DFT results

wurtzite GaN with 4.17% Dy on the cation sublattice, zero stress, single Ga₄₆Dy₂N₄₈ SQS, lowest-energy unconstrained switching path found, 48 f.u. reversed by r2SCAN+rVV10 (remark: 4f levels left out) → saddle-point volume per cation site 23.70 Å^3, (c/a)_TS 1.653, calculated bandgap energy (at the transition state) 2.2 eV
elementary reaction Ta(NH₂)I₄* + H* → Ta(NH₂)I₃* + HI* on ε-TaN(101̄1) with N termination by RPBE//rev-vdW-DF2 (remark: the barrier may be far too high, as the path may not begin at the reactant's lowest pose; no saddle, and the path may rise further) → top of the proposed energy profile, referenced to the individually adsorbed reactants 2.13 eV
amorphous multicomponent oxide with In, Ga and Zn cations in a mole ratio of 5:1:6, O atom (bonded to 1 In and 3 Zn; 3.45 Å from the defect) at an O vacancy holding one H (charge -1; as H on metal; the missing O was bonded to 2 In and 1 Ga; nearest metals Ga at 1.6 Å, In at 1.7 Å, In at 2.4 Å, Zn at 3.3 Å and Zn at 3.7 Å) by LAK on r2SCAN geometries (remark: such values missed their lab check; a learned potential made the glass; it may ionize in a larger cell; metals trap two of the electrons, and in HSE06 such forms are almost never as stable as charge +1) → ¹⁷O C_Q -3.03 MHz
SiHI2 adsorbed on Si-terminated Mo3Si(110) precovered with 4.4 Cl per nm², 1.35 nm² cell by rev-vdW-DF2 (remark: the layer rearranges into a higher form than its reference, and a lower one may exist) → shortest adsorbate-to-substrate I–Mo bond distance 2.92 Å, shortest adsorbate-to-substrate Si–Mo bond distance 2.47 Å, max. I-Si bond length (adsorbate) 2.67 Å, r(Si–H) within the adsorbate 1.50 Å
a-Al₂O₃/a-In₃GaZn₂O₈ stack, O atom (bonded to 3 Al at 1.77 to 1.88 Å; 2.4 Å from the defect's centre; 2.7 Å into the amorphous Al2O3 from the interface) at an O vacancy (charge +2; 3.3 Å into the amorphous Al2O3 from the interface) in a stack by PBEsol ΔSCF on HSE06 geometries (remark: atoms' shifts narrowly missed their lab check; one small model of the interface; includes a wider rearrangement of the stack) → defect-induced shift in the O 1s binding energy of the same atom 0.92 eV, contribution of initial-state effects to the oxygen 1s XPS shift compared with the same atom without the defect 1.00 eV, final-state relaxation contribution to the O 1s BE shift vs. the same atom with no defect -0.08 eV
monoclinic hafnium oxide [P2₁/c], substitutional palladium on the hafnium site (Pd_{Hf}), charge +2, spin 1, about C1 symmetry, nucleus: O with 3 Hf at 2.06 to 2.12 Å, 4.68 Å from the atom with the most spin by DD-PBE0 on HSE06 geometries → Fermi contact hyperfine coupling a_iso of ¹⁷O -6.26 MHz, electron–nuclear dipolar coupling constant T for ¹⁷O (A∥ = A_iso + 2T) -8.20 MHz, quadrupolar coupling constant χ of oxygen-17 -0.87 MHz, spin-up minus spin-down electron count in the atom's Voronoi cell 0.097 electrons
a-InGaZnO₄ terminated by OH at an areal density of 6.9 nm⁻², band of the O-H stretch of OH bonded to Ga (one mode per cell) at the reacting site before the step O-H* + AlMe3 → O-AlMe2* + CH4, A_cell = 1.2 nm² by rev-vdW-DF2 (remark: not checked against measurements; one small patch, and a learned potential made the glass) → IR intensity per cell with the field normal to the surface 4.4 km/mol
SiH₂I adsorbed on silicon-terminated NbSi₂(101̄2) after deposition of 13.7 at./nm² of silicon, lateral cell area: 1.53 nm² by optB88-vdW//rev-vdW-DF2 (remark: the same calculation in rev-vdW-DF2 missed its lab check on clean surfaces; a bond is so stretched that an adsorbate may be little more than its pieces; the layer has a lower arrangement that the search missed; the clean surface was searched harder than the layer) → change in adsorption energy relative to the clean surface (positive = weaker binding) 0.16 eV
*IrF₆ → *IrF₅ + *F on CO*-precovered Ir(111), 5.8 CO* nm⁻², lateral cell area: 1.03 nm² by harmonic transition-state theory on r2SCAN+rVV10//rev-vdW-DF2 (remark: the same calculation in rev-vdW-DF2 missed its lab check on clean surfaces' barriers; may be too fast, as any rise to the separated fragments isn't counted) → log10 of the forward rate coefficient in s⁻¹ at 200 °C 11.5, log10 of the forward rate coefficient in s⁻¹ at 300 °C 11.8, log10 of the forward rate coefficient in s⁻¹ at 400 °C 11.9, log10 γ (reaction probability per gas-phase collision with the surface, no blocking by the layer, 300 °C) 0.0
β-Si₃N₄(0001) with surface group densities of 6.0 nm⁻² for NH₂ and 6.0 nm⁻² for NH, etch step (*N)SiF3 + H2S(g) → *NH + SiF3(SH)(g) (H2S breaking the last Si-N back bond; once the site has reacted with 2 HF; the site also has a dative bond), 1.50 nm² slab model by r2SCAN+rVV10 (remark: the reference surface relaxed to a lower form) → zero-point energy correction to the adsorption energy prior to reaction 0.06 eV
formation of RhH(Me-amd)F(CO) from Rh(Me-amd)(CO) and HF by gas-phase oxidative addition, Me-amd: N,N'-dimethylacetamidinate by r2SCAN-D4//ωB97X-D3(BJ) (remark: the same calculation in ωB97M-V missed its lab check on transition metals' reaction enthalpies) → 298 K reaction enthalpy -90.4 kJ mol⁻¹
a 6-atom Co cluster on bare α-MoO3(010), unreacted with the surface by r2SCAN+rVV10 (remark: this method missed its lab check; an atom lies within the surface; may include a change of the surface itself; the flat form isn't level) → energy change on going from the flat-lying to the heaped or upright form 0.22 eV
interstitial N in the subsurface of Al/Ni-terminated NiAl(110), least tightly bound of 4 adsorbed N per cell (5.7 per nm²), incorporated at its most favorable site up to 2.15 Å into the slab, with the others kept on the surface by rev-vdW-DF2 → maximum displacement of a substrate atom due to all N atoms in the supercell 0.48 Å, substrate deformation energy per supercell caused by all its N atoms 2.13 eV
step SiBr₂CH₃* → CH₃* + SiBr₂* on the tetragonal polymorph of MoSi₂, (110) facet, Mo/Si-terminated by rev-vdW-DF2 (remark: not checked against measurements) → ΔE_rxn (species adsorbed separately) 0.51 eV
SiH₂Cl₂ adsorbed on a silicon-terminated C54 TiSi₂(111) surface already carrying 4.4 CH₃CH(CH₃)O per square nanometer, lateral cell area: 1.36 nm² by optB88-vdW//rev-vdW-DF2 (remark: the same calculation in rev-vdW-DF2 missed its lab check on clean surfaces; the surface itself rearranges; the layer rearranges into a lower form than its reference; an adsorbed state may be short-lived; the search may have missed a lower arrangement of the layer; it binds differently on the clean surface) → change in adsorption energy relative to the clean surface (positive = weaker binding) 0.05 eV
bcc W Σ5 (310)[001] symmetrical tilt grain boundary with Cl impurity, 0.79 nm² per solute atom by PBEsol (remark: only its sign in r2SCAN was checked against measurements) → solute-induced change in the work of separation per solute atom in the Rice-Wang model, solute staying where cleavage leaves it (negative = embrittling) -4.55 eV
c-BN:Ge (F-43m) with Ge_B on 3.12% of B sites, 2.7×10²¹ cm⁻³, periodically doped with neutral impurities, r2SCAN cell parameters from before doping, excluding SOC by LAK on r2SCAN geometries (remark: not checked against measurements) → EF − E_CBM of the pure host at equal electron concentration with a homogeneous compensating background charge 0.725 eV
the second intermediate in the aqueous cleavage of the Si-Ge bond of Si(GeH3)3-GeH3 (a cluster model of SiGe) by water (helped by NH3), 3 further explicit waters, etchant at 1 mol/L, associative path; at this point: with the bond broken and a new group on the center by B3LYP-D4/C-PCM → Si–Ge_LG distance (LG: leaving group) 4.260 Å, Si–O distance to the incoming group 1.683 Å, angle between the newly formed bond and the leaving-group bond 43 °
InAlP₂ (P-4m2) doped with beryllium to 3.4×10²⁰ cm⁻³ (3.12% of the indium sites), long-range-ordered alloy, regularly spaced neutral dopants, constrained to the pristine r2SCAN cell by r2SCAN (remark: not checked against measurements) → average relative lattice constant change expected on relaxing the supercell -0.244 %, fractional change in the c lattice constant if the supercell were relaxed -0.115 %, in-plane lattice strain (⊥ c) on relaxing the cell -0.308 %, fractional lattice constant change divided by dopant number density -7.17 Å^3, calculated lattice-strain contribution to the doping-induced band gap change -0.019 eV
N vacancy with 2 H atoms added near the interface between Al₂O₃ and Al₀.₂₅Ga₀.₇₅N(0001), depth 1.5 Å in the Al₀.₂₅Ga₀.₇₅N, Ga-polar (0001) face against Al₂O₃, interface 1 by r2SCAN (remark: one site in one model; the defect moves or rebonds away from this site; includes a wider rearrangement of the stack; a lower state of another sort isn't counted; an unsure charge correction; the passivant doesn't stay bonded at the defect; its depth differs with its charge; not checked against measurements) → binding energy (positive if bound) relative to 2 separate atoms of interstitial H 5.0 Å into the Al0.25Ga0.75N (Fermi level at the VBM of Al0.25Ga0.75N) 1.01 eV
unsupported 4-cation-layer slab model of the rutile (P42/mnm) SnO₂ (110) surface, 2×1 in-plane cell, uptake of 2 HF per face per 43 Å² by r2SCAN on r2SCAN+rVV10 geometries (remark: not checked against measurements; sensitive to the arrangement of H) → unsigned vacuum potential jump ΔV_vac between opposite faces 0.00 eV
AlH3(N(CH3)3) adsorbed on Ru(0001) precovered with 3.1 Me-amd per nm², 1.59 nm² cell, Me-amd: N,N'-dimethylacetamidinate by rev-vdW-DF2 → net QTAIM charge on the adsorbate 0.66 e, change in work function due to adsorption -0.60 eV, harmonic ν_max of the adsorbate 3105 cm^-1
Hf₀.₇₅Zr₀.₂₅O₂ with the monoclinic P21/c structure and 6.25% cationic substitution by Ti, stress-free, Hf₂₃Zr₇Ti₂O₆₄ SQS supercell, one configuration by r2SCAN (remark: not checked against measurements) → shortest cell edge in the pseudocubic setting 5.105 Å, median of the three pseudocubic lattice parameters 5.173 Å, length of the longest pseudocubic cell edge 5.294 Å
bare TiN(100), reaction CoCp(CO)2 → Co(C5H5)(CO)* + CO* (dissociative adsorption), 1.16 nm² cell by rev-vdW-DF2//r2SCAN+rVV10 (remark: r2SCAN+rVV10 missed its lab check on barriers; its electronic state is in doubt) → activation barrier relative to the adsorbed state 0.26 eV, overall reaction barrier, maximum energy rise from any state to a subsequent state 0.26 eV